## La3MnAl3Sn2 in P-62m
r²SCAN results
per-atom electron population of the occupied Al(3p) states: 2.1
centre of gravity of the occupied Al 3p states with respect to the Fermi energy: -2.64 eV
per-atom electron population of the occupied Sn(5s) states: 1.3
centre of gravity of the occupied Sn 5s states with respect to the Fermi energy: -7.39 eV
per-atom electron population of the occupied Sn(5p) states: 2.8
centre of gravity of the occupied Sn 5p states with respect to the Fermi energy: -2.10 eV

## monoclinic MnIn2Ti2S6 in C2/m
r²SCAN results
per-atom electron population of the occupied Mn(3d) states: 5.3
centre of gravity of the occupied Mn 3d states with respect to the Fermi energy: -3.49 eV
per-atom electron population of the occupied In(5s) states: 1.7
centre of gravity of the occupied In 5s states with respect to the Fermi energy: -3.82 eV
per-atom electron population of the occupied In(5p) states: 1.1
per-atom electron population of the occupied Ti(3d) states: 2.6

## monoclinic Rb3Ac2USe6 in C2/m
r2SCAN+rVV10 results
per-atom electron population of the occupied U(5f) states: 3.2
centre of gravity of the occupied U 5f states with respect to the top of the valence band: -0.11 eV
per-atom electron population of the occupied Se(4p) states: 4.8
centre of gravity of the occupied Se 4p states with respect to the top of the valence band: -3.14 eV

## Mg9In2Sn in P4/mmm
r²SCAN results
per-atom electron population of the occupied Sn(5p) states: 4.1
centre of gravity of the occupied Sn 5p states with respect to the Fermi energy: -2.72 eV

## Rb4Cd3SnCl12 in Im-3m
r2SCAN+rVV10 results
per-atom electron population of the occupied Rb(4p) states: 6.0
centre of gravity of the occupied Rb 4p states with respect to the top of the valence band: -10.68 eV
per-atom electron population of the occupied Cd(4d) states: 10
centre of gravity of the occupied Cd 4d states with respect to the top of the valence band: -8.29 eV
per-atom electron population of the occupied Sn(5s) states: 1.9
centre of gravity of the occupied Sn 5s states with respect to the top of the valence band: -4.84 eV

## MgZnO2 in Pmc21
r²SCAN results
per-atom electron population of the occupied Zn(3d) states: 9.9
centre of gravity of the occupied Zn 3d states with respect to the top of the valence band: -4.07 eV
per-atom electron population of the occupied O(2p) states: 5.5
centre of gravity of the occupied O 2p states with respect to the top of the valence band: -2.16 eV

## monoclinic Na2(NH3)8P3H3 in P21/m
r2SCAN+rVV10 results
per-atom electron population of the occupied P(3p) states: 3.7
centre of gravity of the occupied P 3p states with respect to the top of the valence band: -2.44 eV
per-atom electron population of the occupied N(2p) states: 4.4
centre of gravity of the occupied N 2p states with respect to the top of the valence band: -5.90 eV
per-atom electron population of the occupied H(1s) states: 0.5
centre of gravity of the occupied H 1s states with respect to the top of the valence band: -7.45 eV

## Hf3Pd12Al in P4/mmm
r²SCAN results
per-atom electron population of the occupied Hf(5d) states: 2.7
centre of gravity of the occupied Hf 5d states with respect to the Fermi energy: -3.37 eV
per-atom electron population of the occupied Pd(4d) states: 9.3
centre of gravity of the occupied Pd 4d states with respect to the Fermi energy: -3.25 eV
per-atom electron population of the occupied Al(3p) states: 1.9
centre of gravity of the occupied Al 3p states with respect to the Fermi energy: -4.00 eV

## cubic Pa7Tl in Fm-3m
r²SCAN results
per-atom electron population of the occupied Pa(6d) states: 2.8
centre of gravity of the occupied Pa 6d states with respect to the Fermi energy: -1.97 eV
per-atom electron population of the occupied Pa(5f) states: 1.6
centre of gravity of the occupied Pa 5f states with respect to the Fermi energy: -0.90 eV
per-atom electron population of the occupied Tl(6s) states: 1.0
centre of gravity of the occupied Tl 6s states with respect to the Fermi energy: -7.05 eV

## cubic IrSi2 in Fm-3m
r²SCAN results
per-atom electron population of the occupied Ir(5d) states: 8.2
centre of gravity of the occupied Ir 5d states with respect to the Fermi energy: -3.88 eV
per-atom electron population of the occupied Si(3p) states: 2.6
centre of gravity of the occupied Si 3p states with respect to the Fermi energy: -4.58 eV

## tetragonal Fe5Al3B2 in P4/mbm
r²SCAN results
per-atom electron population of the occupied Fe(3d) states: 6.9
centre of gravity of the occupied Fe 3d states with respect to the Fermi energy: -2.66 eV
per-atom electron population of the occupied Al(3p) states: 2.3
centre of gravity of the occupied Al 3p states with respect to the Fermi energy: -4.47 eV
per-atom electron population of the occupied B(2p) states: 2.7
centre of gravity of the occupied B 2p states with respect to the Fermi energy: -4.76 eV

## hexagonal Y3RhIr2Zn3 in P-62m
r²SCAN results
per-atom electron population of the occupied Zn(3d) states: 10
centre of gravity of the occupied Zn 3d states with respect to the Fermi energy: -7.26 eV

## hexagonal EuNi2Cu3 in P6/mmm
r²SCAN results
per-atom electron population of the occupied Eu(5d) states: 2.2
centre of gravity of the occupied Eu 5d states with respect to the Fermi energy: -3.02 eV
per-atom electron population of the occupied Eu(4f) states: 6.7
centre of gravity of the occupied Eu 4f states with respect to the Fermi energy: -0.38 eV
per-atom electron population of the occupied Ni(3d) states: 9.0
centre of gravity of the occupied Ni 3d states with respect to the Fermi energy: -1.36 eV

## monoclinic KAuZrTe3 in P21/m
r2SCAN+rVV10 results
per-atom electron population of the occupied Te(5s) states: 1.8
centre of gravity of the occupied Te 5s states with respect to the top of the valence band: -11.47 eV
per-atom electron population of the occupied Te(5p) states: 4.6
centre of gravity of the occupied Te 5p states with respect to the top of the valence band: -2.88 eV

## apatite-type Ba5Os3O15Cl
r²SCAN results
per-atom electron population of the occupied O(2p) states: 4.9
centre of gravity of the occupied O 2p states with respect to the top of the valence band: -3.91 eV

## C6H6AgBF4N4 in Pc
r2SCAN+rVV10 results
per-atom electron population of the occupied N(2p) states: 3.4
centre of gravity of the occupied N 2p states with respect to the top of the valence band: -6.08 eV
per-atom electron population of the occupied H(1s) states: 0.6
centre of gravity of the occupied H 1s states with respect to the top of the valence band: -7.85 eV
per-atom electron population of the occupied F(2p) states: 5.6
centre of gravity of the occupied F 2p states with respect to the top of the valence band: -5.23 eV